DFT results

Compound & Symmetry & Case & Method & Result \\
\hline
ZnGaInO₄ & #10 & Zn_Ga-Zn_Ga, Ga/Zn order: rows, defect charge: -1, electron spin S: 1/2, approx. point group: Cs & PBEsol on HSE06 geometries & integrated spin density summed over all Ga sites 0.00 electrons; integrated spin density summed over all In sites 0.00 electrons; integrated spin density summed over all O sites 0.90 electrons; integrated spin density summed over all Zn sites 0.11 electrons \\
zinc-blende GaP & F-43m & vacancy of Ga, charge -1, spin 1, about C3v symmetry & PBEsol on HSE06 geometries & integrated spin density summed over all Ga sites 0.24 electrons; integrated spin density summed over all P sites 1.76 electrons \\
wurtzite GaN & P63mc & vacancy of Ga next to a vacancy of N, charge +1, spin 1/2, about C1 symmetry & DD-PBE0 on HSE06 geometries & integrated spin density summed over all Ga sites -0.01 electrons; integrated spin density summed over all N sites 1.01 electrons \\